ωB97M-V//ωB97X-D3(BJ) run on gaseous BBr3(py), name: tribromo(pyridine)boron finished: Br 4p share of the orbital emptied by vertical ionization = 100 %, root-mean-square radius of the orbital emptied by vertical ionization = 2.3 Å
transition-state theory on r2SCAN-D4//PBE0-D3(BJ) run on the gas-phase reaction Rh(thd)(C2H4)2 + H2 → RhH(C2H4)2 + Hthd, thd: 2,2,6,6-tetramethyl-3,5-heptanedionato (remark: not checked against measurements; the saddle lies below the separated products; oxidative addition wasn't searched) finished: log10 of the rate per molecule in s⁻¹ under 100 Pa of the co-reactant (200 °C) = -7.8, log10 of the rate per molecule in s⁻¹ under 100 Pa of the co-reactant (300 °C) = -5.6, log10 of the rate per molecule in s⁻¹ under 100 Pa of the co-reactant (400 °C) = -4.1
RPBE//rev-vdW-DF2 run on elementary step Nb(CH3)3Cl2* + SiCl3* → Nb(CH3)3Cl* + SiCl4* on Si-terminated NbSi2(10-12) (remark: the surface itself rearranges; only an estimate, as no saddle converged) finished: activation barrier from the separately adsorbed reactants = 1.36 eV
B2GP-PLYP-D3(BJ)//ωB97X-D3(BJ) run on dissociative electron capture by gaseous AlOCl2 to give AlCl2 + O⁻ (remark: not checked against measurements) finished: thermochemical threshold energy at 0 K = 3.11 eV
DFT-PBEsol run on Al5Mo in R-3c, vacancies created by randomly removing Al atoms, c = 6.2/100 per lattice site, or 8% relative to Al sites only (remark: many defects may have changed form on relaxing) finished: typical distance from Mo to the nearest Mo = 4.79 Å, typical distance from Mo to the nearest Al = 2.64 Å, typical distance from Al to the nearest Al = 2.66 Å
rev-vdW-DF2 run on Ga in place of one Mo atom 5.2 Å below the Mo(111) surface (remark: this method missed its lab check on pure metals) finished: substitution energy (Ga taken from gaseous GaH3 minus 3/2 H2, Mo returned to solid Mo) = -1.15 eV
rev-vdW-DF2//r2SCAN+rVV10 run on a-Si3N4 with 4.3 NH2/nm² and 4.3 NH/nm², dicarbonyl(methylcyclopentadienyl)(nitrosyl)molybdenum adsorbed on a full inhibitor layer of acetylacetone (enol) (bound by Hacac + NH2* → C5H7O2* + NH3; 3.4 per nm²), less one molecule per cell,, 1.16 nm² supercell (remark: not checked against measurements; one patch of a glass that a learned potential made; the slab has a lower form) finished: molecular adsorption energy (negative if bound) = -0.73 eV
PBEsol at r2SCAN's lattice run on monoclinic HfO2, hafnium-site magnesium, charge 0, C1 symmetry, local vibrational mode: the only one, mainly a stretch of O-O (remark: its lab check passed, but had no case like this; may lie within the host's longitudinal optical band) finished: harmonic wavenumber = 854 cm-1